DFT (r2SCAN) gives Mg3ZnIn2 in Amm2 an average distance between Zn and its 12 nearest neighbours of 3.113 Å.